1. Hf$_{3}$CN in R3m, #160, partner: Cu(111): r2SCAN+rVV10 W$_{ad}$ on Cu(111) (r²SCAN+rVV10) 4.43 J/m^2, r2SCAN+rVV10 wetting ratio with Cu(111) 1.19
2. CoTaSi in Pnma, #62, partner: Cu(111): r2SCAN+rVV10 W$_{ad}$ on Cu(111) (r²SCAN+rVV10) 3.78 J/m^2
3. Co$_{3}$Si$_{5}$Sb in P$\bar{3}$m1, #164, partner: Cu(111): r2SCAN+rVV10 W$_{ad}$ on Cu(111) (r²SCAN+rVV10) 1.84 J/m^2, r2SCAN+rVV10 wetting ratio with Cu(111) 0.49, excess energy per unit area of the interface with copper (111) at the r²SCAN+rVV10 level 0.34 J/m^2
4. HfSc$_{5}$N$_{5}$ in C2/m, #12: r2SCAN+rVV10 W$_{ad}$ on Cu(111) (r²SCAN+rVV10) 2.55 J/m^2, r2SCAN+rVV10 wetting ratio with Cu(111) 0.68